Calculated properties

[RPBE on r2SCAN+rVV10 geometries] metal-ferroelectric-metal stack of (001)-oriented P4mm BaTiO3 and Pt(001) electrodes at zero bias, 9 cation planes thick, ending in BaO, fcc Pt strained to fit the film, abrupt single-domain model (remark: the same calculation in r2SCAN+rVV10 missed its lab check; the film is so thin that its interfaces distort its middle; includes any change in the interface's bonding): ΔΦB for electrons (P away from electrode − P toward electrode) = -0.22 eV
[PBEsol with a finer k-mesh on r2SCAN+rVV10 geometries] a shorted capacitor of wurtzite AlN (0001) between LaO-ended LaNiO3(001) electrodes, 8 cation planes thick, cubic perovskite LaNiO3 strained to fit the film, abrupt single-domain model (remark: the same calculation in r2SCAN+rVV10 missed its lab check; an electrode reconstructed; a band edge is near the Fermi level in r2SCAN+rVV10, so carriers may spill into the film; includes any change in the interface's bonding): ΔΦB for electrons (P away from electrode − P toward electrode) = 3.99 eV
[LDA on r2SCAN+rVV10 geometries] metal-ferroelectric-metal stack of (001)-oriented P4mm PbTiO3 and Pt(001) electrodes at zero bias, TiO2-terminated film of 17 cation planes under -3% biaxial strain, fcc Pt electrodes coherently strained to the film, sharp interfaces, monodomain (remark: the same calculation in r2SCAN+rVV10 missed its lab check; includes any change in the interface's bonding): ΔΦB for electrons (P away from electrode − P toward electrode) = -0.24 eV
[TASK on r2SCAN+rVV10 geometries] shorted FeCAP made of (001)-oriented Pca21 Hf0.5Zr0.5O2 and W(110) electrodes, single-domain ordered alloy film of 8 cation planes at a biaxial strain of +1%, atomically sharp contacts to bcc tungsten strained to match it, polarization with respect to the cubic fluorite phase (remark: the same calculation in r2SCAN+rVV10 missed its lab check; includes any change in the interface's bonding): ΔΦB for electrons (P away from electrode − P toward electrode) = -0.35 eV
[TASK on r2SCAN+rVV10 geometries] shorted FeCAP made of (001)-oriented Pca21 Hf0.5Zr0.5O2 and Mo(110) electrodes, 8 cation planes thick, ordered alloy, bcc Mo strained to fit the film, abrupt single-domain model, polarization counted from cubic fluorite, with 1 O added for each outermost cation at its top interface, at the bottom electrode (remark: the same calculation in r2SCAN+rVV10 missed its lab check; includes any change in the interface's bonding): ΔΦB for electrons (P away from electrode − P toward electrode) = 0.18 eV
[RPBE on r2SCAN+rVV10 geometries] polar Pca2_1 Hf0.5Zr0.5O2(001) slab between the Ti faces of two TiN(111) electrodes shorted together, 8 cation planes thick, ordered alloy, rock-salt TiN strained to fit the film, abrupt single-domain model, polarization counted from cubic fluorite, with 1 O added for each outermost cation at its top interface, at the bottom electrode (remark: the same calculation in r2SCAN+rVV10 missed its lab check; a band edge is near the Fermi level in r2SCAN+rVV10, so carriers may spill into the film; includes any change in the interface's bonding): ΔΦB for electrons (P away from electrode − P toward electrode) = 0.37 eV
[PBEsol with a finer k-mesh on r2SCAN+rVV10 geometries] metal-ferroelectric-metal stack of (001)-oriented P4mm KNbO3 and Au(001) electrodes at zero bias, 17 cation planes thick, ending in KO, fcc Au strained to fit the film, abrupt single-domain model (remark: the same calculation in r2SCAN+rVV10 missed its lab check; a band edge is near the Fermi level in r2SCAN+rVV10, so carriers may spill into the film; includes any change in the interface's bonding): ΔΦB for electrons (P away from electrode − P toward electrode) = 0.31 eV
[RPBE on r2SCAN+rVV10 geometries] shorted FeCAP made of (001)-oriented Pca21 ZrO2 and Mo(110) electrodes, abrupt single-domain model, 8 cation planes across the film, bcc Mo lattice-matched to the film by strain, cubic fluorite as the polarization reference (remark: the same calculation in r2SCAN+rVV10 missed its lab check; includes any change in the interface's bonding): ΔΦB for electrons (P away from electrode − P toward electrode) = 0.19 eV
[r2SCAN+rVV10] shorted FeCAP made of (111)-oriented Pca21 Hf0.5Zr0.5O2 and Ru(0001) electrodes, ordered alloy, 6 cation layers thick, Ru (hcp) strained to the film's in-plane lattice, single-domain state, abrupt interfaces, polarization zero at cubic fluorite (remark: this method missed its lab check; includes any change in the interface's bonding): ΔΦB for electrons (P away from electrode − P toward electrode) = -0.21 eV, Φn(P away from electrode) − Φn(P toward electrode), scaled to a thick film = -0.19 eV, effective screening length of the electrodes = -0.026 Å
[TASK on r2SCAN+rVV10 geometries] SrRuO3/t-BaTiO3 (P4mm)/SrRuO3 (001) junction with SrO-terminated electrodes at zero bias (short circuit), 17 cation-containing layers, TiO2 facing the electrodes, film at -2% equibiaxial strain, cubic SrRuO3 perovskite strained into registry with it, atomically abrupt, monodomain (remark: the same calculation in r2SCAN+rVV10 missed its lab check; sensitive to spin; a band edge is near the Fermi level in r2SCAN+rVV10, so carriers may spill into the film; includes any change in the interface's bonding): ΔΦB for electrons (P away from electrode − P toward electrode) = 1.37 eV
[PBEsol on r2SCAN+rVV10 geometries] capacitor at V = 0 (film: wurtzite Ga0.67Sc0.33N (0001), both electrodes: TaN (111) with Ta termination), thickness: 8 cation planes, alloy ordering: zigzag chains of the minority cation, electrodes: B1 TaN strained to the film, domain state: single (remark: the same calculation in r2SCAN+rVV10 missed its lab check; the electrode is strained by up to 6.5%; an interface reacted; includes any change in the interface's bonding): ΔΦB for electrons (P away from electrode − P toward electrode) = 0.67 eV
[r2SCAN+rVV10] shorted MIM capacitor with a wurtzite Al0.67Sc0.33N(0001) dielectric and Al(111) electrodes, 8 cation planes thick, ordered alloy with zigzag chains of the rarer cation, fcc Al strained to fit the film, abrupt single-domain model, with 1 N removed and 1 O added for each outermost cation at its top interface, at the bottom electrode (remark: this method missed its lab check; an electrode reconstructed; carriers spilled into the film in r2SCAN+rVV10, so barriers and fields reflect a pinned band edge, not the interface; includes any change in the interface's bonding): ΔΦB for electrons (P away from electrode − P toward electrode) = -0.45 eV, Φn(P away from electrode) − Φn(P toward electrode), scaled to a thick film = -0.46 eV, effective screening length of the electrodes = -0.019 Å